DFT results

compound, symmetry, functional, remark, result
"TiW (110) (Fd3̄m) [bcc (110)] deposited on Cu (110) (Fm3̄m), fit 2", -, r2SCAN+rVV10, -, interfacial work of separation 4.15 J/m^2; closest atomic contact across the interface 2.58 Å; work function of the film minus that of the substrate 0.157 eV
B2 MnNi, -, r²SCAN, -, magnetic moment per atom 2.4 μB/atom
GdTaO₄ (001) (P2/c)/AlN (112̄0) (P6₃mc) heterojunction, -, r2SCAN+rVV10 with HSE06 band edges, 4f levels left out, band offset VBM(film) − VBM(substrate) -0.771 eV; band offset CBM(film) − CBM(substrate) -0.813 eV
Rb₂S (111) (Fm3̄m)/Al₂O₃ (0001) (R3̄c) heterojunction, -, r2SCAN+rVV10 with HSE06 band edges, -, band offset VBM(film) − VBM(substrate) 2.21 eV; band offset CBM(film) − CBM(substrate) -3.03 eV
MoS₂ (0001) (R3m)/GeTe (112̄0) (R3m) heterojunction, -, r2SCAN+rVV10 with HSE06 band edges, -, band offset VBM(film) − VBM(substrate) -0.695 eV; band offset CBM(film) − CBM(substrate) 0.0104 eV
LaNi₂ (100) (Fd3̄m) deposited on CaSb₂O₆ (101̄2) (P3̄1m), -, r2SCAN+rVV10, this method failed a lab check: work of separation, interfacial work of separation 3.49 J/m^2
CuAlSe₂ (103) (I4̄2d)/Sr₂Sn (100) (Pnma) heterojunction, -, r2SCAN+rVV10 with HSE06 band edges, -, band offset VBM(film) − VBM(substrate) -0.705 eV; band offset CBM(film) − CBM(substrate) 1.08 eV
CdCl₂/Bi₂Te₂S van der Waals heterostructure, -, HSE06 with r2SCAN's spin-orbit shift, -, calculated bandgap of the top layer 5.39 eV
PrB₆ (111) (Pm3̄m)/GeO₂ (101̄0) (P3₁21), -, r2SCAN+rVV10 with HSE06 band edges, this method failed a lab check: a barrier's change between two metals on one substrate; 4f levels left out, Schottky barrier Φ_n 1.03 eV; Schottky barrier Φ_p 4.40 eV
CuZn(110) on SnO2-ended BaSnO3(001) (cubic perovskite structure), -, r2SCAN+rVV10, this method failed a lab check: a work of adhesion's change between two substrates, "interfacial work of separation 1.52 J/m^2; effective work of adhesion min(W_sep, 2γ_metal) 1.52 J/m^2; contact angle (CA) 93.4 degrees"
Nb₃Si₂ (110) (P4/mbm) deposited on Ba₂CaWO₆ (112) (I4/m), -, r2SCAN+rVV10, -, closest atomic contact across the interface 1.74 Å; interface dipole barrier 1.57 eV
"YbSi₂ (112̄1) (P6/mmm) deposited on Ga₂AsP (100) (P4̄m2) [zincblende (110)], fit 2", -, r2SCAN+rVV10, -, closest atomic contact across the interface 2.30 Å; interface dipole barrier 0.146 eV
orthorhombic MgRu₂Si, Cmcm, r²SCAN, -, enthalpy of formation -0.4 eV atom⁻¹
"NdScO₃ (001) (Pnma) deposited on AlInP₂ (112) (P4̄m2) [zincblende (110)], fit 4", -, r2SCAN+rVV10, -, interfacial work of separation 1.71 J/m^2; closest atomic contact across the interface 1.78 Å; interface dipole barrier -1.47 eV
R-3c RhF3(10-14) on Fm-3m CaO(100), -, r2SCAN+rVV10, -, interfacial work of separation 1.36 J/m^2; closest atomic contact across the interface 1.99 Å; interface dipole barrier 3.42 eV
W (100) (Pm3̄n)/ScN (100) (Fm3̄m), -, r2SCAN+rVV10 with HSE06 band edges, this method failed a lab check: a barrier's change between two metals on one substrate, Schottky barrier Φ_n -0.0631 eV; Schottky barrier Φ_p 0.986 eV
In (001) (I4/mmm)/K₂S₃ (010) (Cmc2₁), -, r2SCAN+rVV10 with HSE06 band edges, this method failed a lab check: a barrier's change between two metals on one substrate, Schottky barrier Φ_n 0.789 eV; Schottky barrier Φ_p 1.58 eV
BaSiF₆ (112̄0) (R3̄m)/CuAlS₂ (101) (I4̄2d) heterojunction, -, r2SCAN+rVV10 with HSE06 band edges, -, band offset VBM(film) − VBM(substrate) -5.18 eV; band offset CBM(film) − CBM(substrate) 2.00 eV
monolayer BiOCl/Cu₃Au (111) interface, -, r2SCAN+rVV10 with HSE06 band edges, "this method failed a lab check: a barrier's change between two contacts, against spectra", Schottky barrier Φ_p 3.70 eV
DyH₂ (111) (Fm3̄m) deposited on K₂Te (111) (Fm3̄m), -, r2SCAN+rVV10, this method failed a lab check: work of separation, interfacial work of separation 0.236 J/m^2
"Fm-3m Au(100) on Pm-3m Ti3AlC(100), fit 2", -, r2SCAN+rVV10, -, interfacial work of separation 3.93 J/m^2; closest atomic contact across the interface 2.72 Å; work function of the film minus that of the substrate 1.47 eV
F-43m ZnSe(110) on P-4m2 InGaSb2(100) [zincblende (110)], -, r2SCAN+rVV10, -, interfacial work of separation 0.347 J/m^2; closest atomic contact across the interface 2.57 Å; interface dipole barrier 0.329 eV
tetragonal Nb₂V(103) surface, I4/mmm, r²SCAN, -, WF 4.5 eV
Y₂C₃ (110) (I4̄3d) deposited on NiMnSb (110) (F4̄3m), -, r2SCAN+rVV10, -, interfacial work of separation 2.10 J/m^2; closest atomic contact across the interface 1.84 Å; work function of the film minus that of the substrate -2.15 eV